Calculations on cubic zinc-blende Al$_{0.67}$Sc$_{0.33}$N with 8.33% of the cations substituted by Zn and 8.33% by Hf (σ = 0, single SQS configuration, Al$_{24}$Sc$_{16}$Hf$_{4}$Zn$_{4}$N$_{48}$) with r²SCAN+rVV10 yield a Hf effective coordination number of 4.0, a mean bond length at Hf sites of 2.038 angstrom, a N effective coordination number of 3.8 and a mean bond length at N sites of 1.976 angstrom.

Calculations on Pt on Hf's site in HfZrO4 in Pc (polar orthorhombic phase, Hf and Zr in alternate (001) planes, charge +1, spin 1/2, about C1 symmetry, nucleus: O with 2 Hf at 2.01 to 2.18 Å and 1 Zr at 2.16 Å, 2.76 Å from the atom with the most spin) with HSE06 yield an isotropic hyperfine parameter a for ¹⁷O of -2.74 MHz, an anisotropic part b of the ¹⁷O hyperfine interaction (A∥ = a$_{iso}$ + 2b) of -2.92 MHz, a ¹⁷O quadrupole coupling constant of 1.61 MHz, a η$_{Q}$ of 0.46, a spin-up minus spin-down electron count in the atom's Voronoi cell of 0.015 electrons and a net p-electron spin within the atom's projector augmented-wave sphere of 0.014 electrons.

Calculations on the reaction Co(tmeda)(CH3)Cl* → Co(tmeda)Cl* + CH3* on Co(0001) (tmeda: tetramethylethylenediamine) with optB88-vdW//rev-vdW-DF2 (remark: the same calculation in rev-vdW-DF2 missed its lab check; only an estimate, as no saddle converged) yield an activation energy (E$_{a}$) relative to the adsorbed reactant state of 0.60 eV.

Calculations on Hf$_{0.5}$Zr$_{0.5}$O$_{2}$:La,H (P21/c monoclinic) with 3.12% cation-site La and 1.56% anion-site H (σ = 0, single SQS configuration, Zr$_{16}$Hf$_{15}$LaO$_{63}$H) with PBEsol (remark: not checked against measurements) yield a one third of the trace of the optical dielectric tensor of 5.14.

With rev-vdW-DF2//r²SCAN+rVV10, we obtain for the ligand transfer F* + AlCl(CH3)2 → Cl* + AlF(CH3)2, which hands Cl to a top Al atom (originally bonded to 5 F; already with 2 Cl in place of as many F) on 5-fold site of α-AlF$_{3}$(01-12) (1.92 nm² surface cell) (remark: r2SCAN+rVV10 missed its lab check on barriers; a higher saddle may lie on the way; a lower path may exist; other bonds change too; the barrier may be largely the molecule's release from another site) a reaction barrier with respect to the adsorbed reactant of 1.88 eV, a transition-state energy relative to the separated reactants of -0.04 eV and a reverse barrier height referenced to the adsorbed products of 0.58 eV.

With transition-state theory on r²SCAN+rVV10, we obtain for one NO molecule in a-SiO$_{2}$ with a low mass density (at one cell's bottleneck, in a ring of 8 Si and 8 O atoms, centred 2.39 Å from the nearest atom of the undisturbed glass, closest contact N to O 2.58 Å) (remark: not checked against measurements; the glass is a bond-switching model; the search can miss sites where the gas takes an electron or reacts; uncertain by an order of magnitude or more; a real film may be far more permeable) a base-10 logarithm of the gas permeability of that cell in mol/(m·s·Pa) at 25 °C in the dilute limit of -20.7, a base-10 logarithm of the gas permeability of that cell in mol/(m·s·Pa) at 200 °C in the dilute limit of -18.7, a base-10 logarithm of the gas permeability of that cell in mol/(m·s·Pa) at 400 °C in the dilute limit of -17.7 and a base-10 logarithm of the gas permeability of that cell in mol/(m·s·Pa) at 900 °C in the dilute limit of -16.4.

With rev-vdW-DF2, we obtain for atomic nitrogen adsorbed on molybdenum (110) with (CH$_{3}$)$_{3}$CN preadsorbed at 2.9 per nm² (surface cell area 1.75 nm²) (remark: this method missed its lab check on clean surfaces) a reaction energy of formation from gaseous NH$_{3}$ and gaseous H$_{2}$ of -1.03 eV.

Calculations on the gas-phase adduct of TaBr$_{3}$F$_{2}$ with HF preceding protonolysis to TaBr$_{2}$F$_{3}$ and HBr (spin singlet) with ωB97X-D3(BJ) yield a H-Br internuclear distance for the bond formed in going from reactants to products of 2.40 angstrom and a bond order (Mayer) of the H–Br bond formed on going from reactants to products of 0.07.

Calculations on an Au dopant on a Ga site (Au$_\text{Ga}$) in monoclinic indium gallium zinc oxide (InGaZnO$_{4}$) in P2/m, No. 10 (Ga and Zn ordered in rows, charge -1, spin 1/2, about Cs symmetry, nucleus: In with 6 O at 2.15 to 2.22 Å, 3.64 Å from the atom with the most spin, mean of 2 alike) with DD-PBE0 on HSE06 geometries (remark: the isotropic part lacks core polarization) yield an indium-115 isotropic HFC constant of -4.11 MHz and an anisotropic ¹¹⁵In hyperfine interaction constant b (A∥ = a + 2b) of 0.59 MHz.

With HISS, we obtain for H interstitial in 3:1:2 (In:Al:Zn) amorphous In-Al-Zn oxide (number of atoms: 154, sample index: 6, Fermi level: CBM, reference: ½H$_{2}$) (remark: a learned potential made the glass; not checked against measurements) a ΔE$_{f}$ of the most stable configuration among the sites, q = +1 of -0.67 eV and a formation energy at the most stable site in charge state -1 (hydride only at charge -1) of 0.28 eV.

Calculations on a complex of a Zr dopant on an Al site and a Be dopant on an Al site (Zr$_\text{Al}$–Be$_\text{Al}$) in wurtzite aluminium nitride (energetically preferred configuration in each charge state) with HSE06 (remark: its two charges lie on unlike sites or axes; not checked against measurements) yield an ε(+1/0) − E$_{v}$ of 0.44 eV, a rate of change with pressure of E$_{T}$ − E$_{V}$ for the (+1/0) level of -20 meV/GPa and a d(E$_{C}$ − E$_{T}$)/dp, +1/0 level of 64 meV/GPa.

Calculations on Au on Si's site next to Sn on Si's site in diamond cubic Si in Fd-3m (charge +1, spin 1, about C3v symmetry, nucleus: Si with 4 Si at 2.34 to 2.36 Å, 3.91 Å from the atom with the most spin, mean of 6 alike) with r²SCAN on HSE06 geometries (remark: the ground state is unsure; the isotropic part lacks core polarization) yield an isotropic part of the ²⁹Si hyperfine tensor of -5.47 MHz and a ²⁹Si anisotropic hyperfine parameter b (with A∥ = a + 2b) of -1.96 MHz.

With harmonic transition-state theory on RPBE//rev-vdW-DF2, we obtain for the reaction W(CH3)6* → W(CH3)5* + CH3* on Si-terminated tetragonal WSi2(112) precovered with 4.8 CH3 per nm² (surface cell area 1.24 nm²) (remark: the layer rearranges into a higher form than its reference, and a lower one may exist; may be too fast, as any rise to the separated fragments isn't counted; the reactant is unbound in this method, so this means little) a log10 of the forward rate constant in s⁻¹ at 200 °C of -8.6, a log10 of the forward rate constant in s⁻¹ at 300 °C of -4.9 and a log10 of the forward rate constant in s⁻¹ at 400 °C of -2.4.

Calculations on Ge on Al's site next to Y on Al's site in α-Al2O3 in R-3c (charge -1, atom: O with 2 Al at 1.80 to 1.92 Å, 1 Y at 2.05 Å and 1 Ge at 2.16 Å, 2.0 Å from the defect) with HSE06 ΔSCF on r²SCAN geometries (remark: such values missed their lab check) yield a binding-energy shift of the O 1s photoemission peak from its position in the defect-free material of -1.34 eV.

With r²SCAN+rVV10//rev-vdW-DF2, we obtain for atomic F adsorbed on Si-terminated MnP-type RhSi(011) (axes b < a < c) precovered with 15.2 Si per nm² (surface cell area 1.58 nm²) (remark: the same calculation in rev-vdW-DF2 missed its lab check on clean surfaces) a surface binding energy of the adsorbate, E$_{b}$ (negative if bound) of -5.41 eV and an E$_{ads}$ − E$_{ads}$(clean surface), positive if weaker of 0.01 eV.

With HSE06 on r²SCAN geometries, we obtain for F-43m CdTe containing 4.5×10²⁰ cm⁻³ of Cl_Te defects (3.12% of Te sites) (neutral dopant repeated periodically, cell clamped at the dopant-free r2SCAN+rVV10 lattice, SO coupling ignored) (remark: not checked against measurements) a n/N$_{D}$ of 1 and a theoretical energy gap of the pure host crystal of 1.543 eV.

With HSE06 on r²SCAN geometries, we obtain for an O atom (bonded to 4 In; 3.25 Å from the defect) at interstitial H (charge -1; as H on metal; nearest metals In at 1.8 Å, In at 2.0 Å, Zn at 2.9 Å, Zn at 3.1 Å and In at 3.4 Å) in amorphous ternary oxide containing indium and zinc in a mole ratio of 2 to 1 (remark: such values missed their lab check; a learned potential made the glass; usually not the lowest form at this charge; the sign means little, as η is near 1) a C_Q (e²qQ/h) of ¹⁷O of -2.38 MHz.

With harmonic transition-state theory on optB88-vdW//rev-vdW-DF2, we obtain for the dissociation of Si$_{2}$H$_{6}$* into SiH$_{3}$SiH$_{2}$* and H* on the Si-terminated C54 TiSi$_{2}$(111) surface precovered with 15.4 F atoms/nm² (surface cell area 1.36 nm²) (remark: the same calculation in rev-vdW-DF2 missed its lab check on clean surfaces' barriers; the layer has a lower arrangement that the search missed; the surface itself rearranges; counts from the reactant's rearranged layer; the top may be too high, as its layer is in a higher form than the reactant's; may include a further rebuilding of the surface) a log10(s$_{r}$) at 300 °C, with s$_{r}$ the reactive sticking coefficient without blocking by the layer of -14.4.

Calculations on a C atom (in C8H12Pt; bonded to H, 2 C and Pt) of reacted Pt(MeCp)Me3 (split into C8H12Pt (on Al and Ru), CH3 (on Al and Ru) and H (on Ru)) on bare RuAl(110) (coverage 1.00 per nm²) with r²SCAN ΔSCF on r²SCAN+rVV10 geometries (remark: not checked against measurements; other products may be lower) yield a core-level C 1s binding-energy shift (relative to C bonded to H, 2 C and Pt in gaseous Pt(MeCp)Me3, a mean over 2 such atoms, after adding the adsorbate-free surface's work function) of -1.54 eV, an initial-state part of the C 1s shift (relative to C bonded to H, 2 C and Pt in gaseous Pt(MeCp)Me3, a mean over 2 such atoms, after adding the adsorbate-free surface's work function) of 0.60 eV and a final-state (screening) part of the C 1s shift (relative to C bonded to H, 2 C and Pt in gaseous Pt(MeCp)Me3, a mean over 2 such atoms, after adding the adsorbate-free surface's work function) of -2.14 eV.

With a collision-limit estimate on PBE0-D3(BJ), we obtain for the gas-phase reaction [Y(OMe)3]2 → 2 Y(OMe)3 (remark: not checked against measurements) a log10 of the upper-bound first-order rate constant (s⁻¹) in the high-pressure limit at 200 °C of -7.3, a log10 of the upper-bound first-order rate constant (s⁻¹) in the high-pressure limit at 300 °C of -2.6 and a log10 of the upper-bound first-order rate constant (s⁻¹) in the high-pressure limit at 400 °C of 0.8.

With r²SCAN on HSE06 geometries, we obtain for a complex of a S dopant on a N site and a Mn dopant on a Ga site (S$_\text{N}$–Mn$_\text{Ga}$) in wurtzite gallium(III) nitride in P6$_{3}$mc, No. 186 (charge 0, spin 5/2, about Cs symmetry, nucleus: Ga with 3 N at 1.91 to 1.92 Å and 1 S at 2.23 Å, 3.72 Å from the atom with the most spin, mean of 2 alike) a C$_{Q}$(⁶⁹Ga) of 33.2 MHz and a spin-up minus spin-down electron count in the atom's Voronoi cell of 0.008 electrons.

With r²SCAN+rVV10, we obtain for HfO$_{2}$:Sc (Pca2₁, 6.25% cation-site substitution, 1.56% of O sites vacant for charge balance) ((111) thin film, in-plane biaxial strain 0%, one Hf$_{30}$Sc$_{2}$O$_{63}$ quasirandom supercell, homogeneous ferroelectric switching along the polar/spacer layer-exchange path) a volume per cation at the transition state of 33.01 Å³ and a theoretical bandgap (at the transition state) of 4.52 eV.

With transition-state theory on RPBE-D3(0) on r²SCAN+rVV10 geometries, we obtain for one Se atom on free-standing monolayer 1H-WS$_{2}$ with two S vacancies, one in each face and as close as they can be (remark: not checked against measurements; bonds of the sheet break open; assumes that the spin changes freely; rough, by a factor of ten or more; no tunnelling) a log₁₀ of the rate in s⁻¹ of crossing the membrane's permeation barrier from the landing site (T = 25 °C) of -63.2 and a log₁₀ of the rate in s⁻¹ of crossing the membrane's permeation barrier from the landing site (T = 400 °C) of -21.0.

With r2SCAN, we obtain for an O atom (bonded to 4 In; to 4 In and 1 Ga without the defect; 3.59 Å from the defect) at interstitial H (charge +1; as a hydroxyl; nearest metals In at 2.5 Å, In at 2.5 Å, In at 2.6 Å, In at 2.9 Å and Ga at 3.0 Å) in amorphous ternary oxide containing indium and gallium in a mole ratio of 2 to 1 (remark: such values missed their lab check; a learned potential made the glass; the sign means little, as η is near 1) a C_Q (e²qQ/h) of ¹⁷O of 1.68 MHz and an asymmetry parameter η of the electric field gradient tensor of 0.92.